Computed values

The reaction MoO(OH)(acac)2* + H2 → MoHO(OH)(acac)* + Hacac on AlN(0001), with NH2 on three in four of the top Al atoms and NH3 on the rest, carrying the product of N-H* + MoO2(acac)2 → N-MoO(OH)(acac)2* (in-plane cell area 1.00 nm², pressure of the gas 10 Pa) was studied in transition-state theory on HSE06-D3(BJ)//r²SCAN+rVV10 (remark: not checked against measurements; an unconfirmed saddle; the polar slab has an unscreened field; the precursor's own reaction is doubtful; the saddle covers only part of the step; with estimated vibrations), where its log10 of the reverse rate constant in s⁻¹ (250 °C) equals 3.9 and its log10 of the reaction probability per collision (250 °C) equals -10.0.
The reaction Ru(EtCp)(dmpd) → RuC14H20* (in which its Ru-C bond parts; Ru(EtCp)(dmpd) = (2,4-dimethylpentadienyl)(ethylcyclopentadienyl)ruthenium) on amorphous MoO3 surface bearing 4.1 OH groups per square nanometer, a model of the native oxide on Mo metal (in-plane cell area 1.46 nm², pressure of the gas 10 Pa) was studied in transition-state theory on optB88-vdW//r²SCAN+rVV10 (remark: r2SCAN+rVV10 missed its lab check on sticking probabilities; a spin crossing wasn't calculated; an approximate top, which may be no true saddle; its electronic state is in doubt; one patch of a glass that a learned potential made; the path was followed in a higher electronic state; with estimated vibrations), where its log10 of the reverse rate constant in s⁻¹ (250 °C) equals 5.5.
Within transition-state theory on optB88-vdW//r²SCAN+rVV10, the reaction O-H* + Hf(NMe2)4 → O-Hf(NMe2)3* + HNMe2 (Hf(NMe2)4 = tetrakis(dimethylamido)hafnium) at a full inhibitor layer of CF3C2H4SH (bound by CF3C2H4SH + OH* → C3H4SF3* + H2O; 3.3 per nm²), less one molecule per cell, on a-HfO2 slab with 6.7 surface OH per nm² (in-plane cell area 1.19 nm², pressure of the gas 10 Pa) (remark: not checked against measurements; from a constrained structure, not a true saddle; one patch of a glass that a learned potential made; with estimated vibrations) is found to have a log10 of the reverse rate constant in s⁻¹ (250 °C) of 7.3.
The reaction N-H* + MoF6 → N-MoF5* + HF on TiN(111) surface with 1 ML of NH at the lattice positions of the next N layer (in-plane cell area 0.93 nm², pressure of the gas 10 Pa) was studied in transition-state theory on optB88-vdW//r²SCAN+rVV10 (remark: r2SCAN+rVV10 missed its lab check on sticking probabilities), where its log10 of the reverse rate constant in s⁻¹ (250 °C) equals -3.3 and its log10 of the reaction probability per collision (250 °C) equals -3.9.
Within transition-state theory on rev-vdW-DF2//r²SCAN+rVV10, the reaction Ru(tmm)(CO)3 → C7H5O3Ru* + H* (by C-H scission; Ru(tmm)(CO)3 = tricarbonyl(trimethylenemethane)ruthenium) at a full inhibitor layer of aniline (bound by aniline → aniline*; 1.3 per nm²) on clean Ir(111) surface (in-plane cell area 1.59 nm², pressure of the gas 10 Pa) (remark: not checked against measurements; other bonds change too; with estimated vibrations) is found to have a log10 of the reverse rate constant in s⁻¹ (250 °C) of 9.2 and a log10 of the reaction probability per collision (250 °C) of 0.0.
Within transition-state theory on rev-vdW-DF2//r²SCAN+rVV10, the reaction MoCl5 → MoCl4* + Cl* at a full inhibitor layer of FC6H4NH2 (bound by FC6H4NH2 → C6H5NF* + ½ H2; 2.6 per nm²) on clean Mo(110) surface (in-plane cell area 1.54 nm², pressure of the gas 10 Pa) (remark: not checked against measurements; from a constrained structure, not a true saddle; other bonds change too; the inhibitors move aside, over an unknown barrier; with estimated vibrations) is found to have a log10 of the reverse rate constant in s⁻¹ (400 °C) of 8.4.
Within transition-state theory on HSE06-D3(BJ)//r²SCAN+rVV10, the reaction O-H* + MoCl5 → O-MoCl4* + HCl on amorphous Si2N2O surface terminated with 1.7 NH2, 3.4 OH and 3.4 NH groups per nm² (in-plane cell area 1.18 nm², pressure of the gas 10 Pa) (remark: r2SCAN+rVV10 missed its lab check on sticking probabilities; its edge-sharing tetrahedra may be unusually reactive; one patch of a glass that a learned potential made; the products lie above the transition state; the saddle may be that of another motion; the slab has a lower form) is found to have a log10 of the reverse rate constant in s⁻¹ (250 °C) of 9.8 and a log10 of the reaction probability per collision (250 °C) of 0.0.
The reaction Ru(acac)2(CO)2 → Ru(acac)2(CO)* + CO* (Ru(acac)2(CO)2 = bis(acetylacetonato)dicarbonylruthenium) at a full inhibitor layer of butanethiol (bound by BuSH → C4H9S* + ½ H2; 5.7 per nm²), less one molecule per cell, on clean Ru(0001) surface (in-plane cell area 1.57 nm², pressure of the gas 10 Pa) was studied in transition-state theory on r²SCAN+rVV10 (remark: not checked against measurements; a higher saddle may lie on the way; a product has no bond to the surface, and might desorb; from a constrained structure, not a true saddle; other bonds change too; the inhibitors move aside, over an unknown barrier; with estimated vibrations), where its log10 of the reverse rate constant in s⁻¹ (250 °C) equals 9.8.
The reaction Ru(tmm)(CO)3 → Ru(tmm)(CO)2* + CO* (Ru(tmm)(CO)3 = tricarbonyl(trimethylenemethane)ruthenium) at a full inhibitor layer of pivalic acid (bound by tBuCOOH → C5H9O2* + ½ H2; 3.4 per nm²), less one molecule per cell, on clean Cu(111) surface (in-plane cell area 1.48 nm², pressure of the gas 10 Pa) was studied in transition-state theory on rev-vdW-DF2//r²SCAN+rVV10 (remark: not checked against measurements; an unconfirmed saddle; the inhibitors move aside, over an unknown barrier; with estimated vibrations), where its log10 of the reverse rate constant in s⁻¹ (250 °C) equals 5.8 and its log10 of the forward rate per site in s⁻¹, ignoring the reverse reaction (250 °C) equals -2.2.
Within transition-state theory on r²SCAN+rVV10, the reaction Ru(acac)2(CO)2 → Ru(acac)(CO)2* + acac* (Ru(acac)2(CO)2 = bis(acetylacetonato)dicarbonylruthenium) on monoclinic ZrO2(-111), hydroxylated (4.5 bridging OH per nm²) (in-plane cell area 1.33 nm², pressure of the gas 10 Pa) (remark: this method missed its lab check on sticking probabilities; a higher saddle may lie on the way) is found to have a log10 of the reverse rate constant in s⁻¹ (250 °C) of -0.8.
Within transition-state theory on rev-vdW-DF2//r²SCAN+rVV10, the reaction MoCl5 → MoCl4* + Cl* on H-terminated Co(0001) with one H atom in every fcc hollow (in-plane cell area 0.84 nm², pressure of the gas 10 Pa) (remark: this method missed its lab check on sticking probabilities; a product has no bond to the surface, and might desorb; another reaction may be faster; the saddle may be that of another motion) is found to have a log10 of the reverse rate constant in s⁻¹ (250 °C) of 11.4.
Within transition-state theory on rev-vdW-DF2//r²SCAN+rVV10, the reaction C8H10N* + H2 → PhNMe2 + H* at a full inhibitor layer of N,N-dimethylaniline (bound by PhNMe2 → C8H10N* + ½ H2; 2.0 per nm²) on clean W(110) surface (in-plane cell area 1.48 nm², pressure of the gas 10 Pa) (remark: r2SCAN+rVV10 missed its lab check on layers' densities and losses; other bonds change too) is found to have a log10 of the reverse rate constant in s⁻¹ (250 °C) of -1.5, a Arrhenius activation energy of desorption of the gaseous product (250 °C) of 3.07 eV and a log10 of the rate constant of desorption of the gaseous product in s⁻¹ (250 °C) of -8.7.